DFT results

amorphous HfO2 surface bearing 6.7 OH groups per nm², reaction HexSH → C6H13S* + H* (by S-H scission; HexSH = hexanethiol), 1.19 nm² cell
functional: r2SCAN+rVV10
remark: one patch of a glass that a learned potential made; other bonds change too
q_B(reacting Hf, TS) from Bader charge analysis: 2.68 e
q_B(reacting O, TS) from Bader charge analysis: -1.27 e
q_B(reacting S, TS) from Bader charge analysis: -0.49 e
q_B(reacting H, TS) from Bader charge analysis: 0.43 e

isolated system of one neutral copper atom and one neutral selenium atom, lowest electronic state found, spin-unrestricted
functional: scalar-relativistic r2SCAN
number of unpaired electrons (n_α − n_β) at r = 1.2 Å: 1
number of unpaired electrons (n_α − n_β) at r = 1.3 Å: 1
number of unpaired electrons (n_α − n_β) at r = 1.4 Å: 1
number of unpaired electrons (n_α − n_β) at r = 1.5 Å: 1
number of unpaired electrons (n_α − n_β) at r = 1.6 Å: 1
number of unpaired electrons (n_α − n_β) at r = 1.8 Å: 1

isolated system of one neutral silicon atom and one neutral tantalum atom, lowest electronic state found, relative to the separate atoms
functional: scalar-relativistic r2SCAN
remark: not checked against measurements; lacks spin-orbit coupling, which matters here
energy relative to the separated atoms at R = 1.5 Å: 10.97 eV
energy relative to the separated atoms at R = 1.6 Å: 5.802 eV
energy relative to the separated atoms at R = 1.8 Å: 0.011 eV
energy relative to the separated atoms at R = 2 Å: -2.392 eV
energy relative to the separated atoms at R = 2.2 Å: -3.177 eV

body-centered tetragonal In
functional: PBEsol + Boltzmann transport
electron-phonon resistivity at 673 K along [100]: 16.5 μΩ·cm
electrical resistivity due to phonon scattering at 673 K, current along c: 16.6 μΩ·cm
direction-averaged phonon-limited resistivity at 673 K: 16.6 μΩ·cm

bare cubic TaN(100), distorted, surface Ta atom (bonded to 5 N, and to O of the adsorbate; 0.5 Å below the adsorbate-free surface's top heavy atom; one of 2 alike) beside reacted acetylacetone (enol) (split into C5H7O (on Ta) and OH (on Ta)), coverage 0.65 per nm²
functional: PBEsol ΔSCF on r2SCAN+rVV10 geometries
remark: its lab check passed, but had no case like this; the thin slab distorts; the surface is metastable, as it has a lower form; the slab is probably too thin, so it may be 0.4 eV off; its calibration, in a metal, may not carry over; other products may be lower
binding energy E_b of the tantalum 4f7/2 level with respect to the Fermi energy after calibration to one experimental line: 23.90 eV

solid Al(iPr-guan)3, molecular crystal, space group P-1, 2 formula units per primitive cell, hypothetical packing copied from the In analogue
functional: rev-vdW-DF2
dens.: 1.111 g/cm3
lowest zone-center optical phonon frequency: 25 cm-1

bare C54 TiSi2(001) surface, reaction Ru(tmm)(CO)3 → Ru(tmm)(CO)2* + CO* (with further changes of bonds; Ru(tmm)(CO)3 = tricarbonyl(trimethylenemethane)ruthenium), 1.57 nm² cell, gas at 10 Pa
functional: transition-state theory on r2SCAN+rVV10
remark: this method missed its lab check on sticking probabilities; a higher saddle may lie on the way; other bonds change too; the slab has a lower form; with estimated vibrations
log10 of the frequency factor for reaction of the adsorbed molecule in s⁻¹ at 250 °C: 14.7
log10 of the rate constant from the adsorbed state in s⁻¹ at 250 °C: 8.0

a single Rh adatom at a B step (with a triangular microfacet), with Ti in every second site of its edge, of Rh(111)
functional: transition-state theory on PBEsol
remark: the same calculation in r2SCAN+rVV10 missed its lab check on barriers; the adatom is metastable, as it's lower once it enters or rearranges the surface; the added element's arrangement is assumed
edge-diffusion jump rate per path along the base of the step at 25 °C: 130 s⁻¹
edge-diffusion jump rate per path along the base of the step at 100 °C: 14000 s⁻¹
edge-diffusion jump rate per path along the base of the step at 250 °C: 2.8e+06 s⁻¹
edge-diffusion jump rate per path along the base of the step at 400 °C: 5.2e+07 s⁻¹

low-density a-InGaZnO4 model with ρ = 5.53 g·cm⁻³, O atom (bonded to 2 Ga and 1 Zn; 3.23 Å from the defect) at an O vacancy (charge 0; the missing O was bonded to 1 In, 1 Ga and 2 Zn; nearest metals Ga at 1.6 Å, Zn at 1.8 Å, In at 2.2 Å, Zn at 2.6 Å and Ga at 3.5 Å)
functional: HSE06 on r2SCAN geometries
remark: such values missed their lab check; a learned potential made the glass
C_Q(¹⁷O): 4.98 MHz

beta-Ga2O3, N_O-H_i complex, charge 0, at a 3-fold site of O, Cs symmetry, atom: the defect's N, with 1 H and 3 Ga as neighbours
functional: r2SCAN meta-GGA
largest eigenvalue of the on-site force-constant matrix (all other atoms held fixed): 43.5 eV/Å²
self-force constant along the middle principal axis with the rest of the lattice frozen: 27.3 eV/Å²
smallest eigenvalue of the on-site force-constant matrix with all other atoms held fixed: 26.1 eV/Å²

LiNbO3 (space group R3c), 180° domain boundary on (10-10), the X wall, at -1% biaxial strain across the polar axis
functional: HSE06 on r2SCAN+rVV10 geometries
remark: not checked against measurements; the cell's two walls differ
domain wall energy: 204 mJ/m²
Peierls barrier of the domain wall per unit area: 20.2 mJ/m²

epitaxial Os strained to the in-plane lattice of Pt(110)
functional: RPBE
remark: the same calculation in r2SCAN+rVV10 missed its lab check on wetting; the program warned about an electronic state
formation energy per atom of monolayer 3 relative to the unstrained bulk metal: 0.23 eV

4H-SiC, F_C-P_Si complex, 4H polytype, charge 0, on the Si site with 4 C at 1.89 to 1.90 Å and the C site with 4 Si at 1.89 Å, atom: P with 3 C at 1.85 to 1.88 Å, part of the defect
functional: r2SCAN meta-GGA
P Bader charge q (ground state): 1.25 e

2H-MoS2 (P63/mmc), Cl on S's site
functional: DD-RSH-CAM
remark: a charge may not be stable; this method missed its lab check
lowest thermodynamically stable charge state: -1 e

clean germanium (001) surface with a 2×1 reconstruction, reaction Si2H6(g) → Si2H5* + H* (dissociative adsorption; Si2H5 goes to the Ge atom and H to the Si atom) at the two atoms of one dimer (bare Ge and bare Si), 2.56 nm² cell
functional: r2SCAN+rVV10
new Si-Ge bond length in the product: 2.38 Å
new H-Si bond length in the product: 1.49 Å

gaseous SnCl2I, name: dichloroiodotin
functional: binary-encounter-Bethe (BEB) theory on Hartree-Fock orbitals with an ωB97M-V threshold
remark: not checked against measurements
total electron impact ionisation cross-section at 70 eV: 14.5 Å²
total electron impact ionisation cross-section at 100 eV: 13.5 Å²
total electron impact ionisation cross-section at 200 eV: 10.1 Å²
total electron impact ionisation cross-section at 500 eV: 5.61 Å²
total electron impact ionisation cross-section at 1000 eV: 3.32 Å²

aqueous cleavage of the Si-Si bond of SiH2(OH)-SiH2PH2 (a cluster model of phosphorus-doped silicon) by HF, 3 further explicit waters, etchant at 1 mol/L, associative path
functional: ωB97M-V/C-PCM//B3LYP-D4
remark: this method missed its lab check
free energy of the pre-reaction complex with respect to the isolated reactants at 25 °C: 23.7 kJ mol⁻¹
Gibbs free energy of the first transition state (Si-F bond formation and H transfer) relative to the separated reactants at 25 °C: 65.0 kJ mol⁻¹
ΔG(separated reactants → intermediate adduct) at 25 °C: 58.8 kJ mol⁻¹
ΔG‡ of TS2 for Si–Si scission with 2 H transfers at 25 °C, measured from the separated reactants: 90.8 kJ mol⁻¹
ΔG of the product complex vs. separated reactants (25 °C): -96.9 kJ mol⁻¹

isolated system of one neutral barium atom and one neutral mercury atom, lowest electronic state found, relative to the separate atoms
functional: scalar-relativistic PBE0
remark: not checked against measurements
energy relative to the separated atoms at R = 0.9 Å: 582.7 eV
energy relative to the separated atoms at R = 1 Å: 367.5 eV
energy relative to the separated atoms at R = 1.1 Å: 235.0 eV
energy relative to the separated atoms at R = 1.2 Å: 153.2 eV
energy relative to the separated atoms at R = 1.3 Å: 101.8 eV
energy relative to the separated atoms at R = 1.4 Å: 68.74 eV

formation of [Si(OH)(BH3)(SiH3)(OSiH3)]⁻ and CH3COOH from [Si(OH)(BH3)(SiH3)2]⁻ and CH3C(O)OOH in aqueous solution, undissociated molecules at 1 mol/L in pure water, no explicit solvent
functional: ωB97M-V/SMD//B3LYP-D4
remark: checked against only a few measurements
change in Gibbs energy on reaction at 25 °C: -526.0 kJ mol⁻¹
Δ_rE (electronic): -534.2 kJ mol⁻¹

perovskite-phase SrTiO3, (001) film at 0% biaxial strain, space group P1, pseudocubic axes a ≤ b
functional: DFT-LDA
remark: the same calculation in PBEsol on the r2SCAN+rVV10 structure missed its lab check; its symmetry isn't settled
ε_∞,aa: 6.31
high-frequency dielectric constant along b: 6.31
ε_∞ along c: 6.37

gaseous PbF4⁻, doublet, anion of: lead tetrafluoride
functional: ωB97X-D3(BJ)
Pb–F distance (center to ligand): 2.116 Å
smallest F–Pb–F valence angle: 109 degrees
maximum F-Pb-F angle: 110 degrees

amorphous In-Ga-Zn-O (In:Ga:Zn = 1:1:4), In atom (bonded to 5 O; 3.93 Å from the defect) at an O vacancy holding one H (charge -1; as H on metal; the missing O was bonded to 1 In and 3 Zn; nearest metals Ga at 1.5 Å, In at 1.8 Å, Zn at 2.5 Å, Zn at 2.6 Å and Zn at 3.3 Å)
functional: r2SCAN meta-GGA
remark: not checked against measurements; a learned potential made the glass; metals trap two of the electrons, and in HSE06 such forms are almost never as stable as charge +1; without the cell's charged background, about 0.2 eV higher per unit of positive charge; with the core hole its sign may differ
In 1s binding energy shift in the initial-state approximation, relative to the In mean in the pristine film: -0.11 eV
initial-state In 1s core-level shift (CLS) from the same atom's binding energy in the pristine structure: -0.18 eV

amorphous In-Ga-Zn-O (In:Ga:Zn = 1:2:1), O atom (bonded to 2 In and 2 Zn; 3.78 Å from the defect) at an O vacancy holding two H (charge +2; as one H on metal and a hydroxyl; the missing O was bonded to 1 In, 2 Ga and 1 Zn; nearest metals Zn at 1.8 Å, In at 2.0 Å, Ga at 2.4 Å, Ga at 2.8 Å and Ga at 3.2 Å)
functional: HSE06 on r2SCAN geometries
remark: such values missed their lab check; a learned potential made the glass; includes a lasting rearrangement of the glass
C_Q(¹⁷O): 1.47 MHz

MoSi2 (I4/mmm), C11b structure, under a constant hydrostatic pressure of 4 GPa, in tension along [100], other stresses relaxed, stress and strain counted from the hydrostatic state
functional: RPBE
remark: past the first instability in r2SCAN
σ_true (tension, ε = 15%): 36.2 GPa
σ_true (tension, ε = 16.2%): 35.7 GPa
σ_true (tension, ε = 17.5%): 33.5 GPa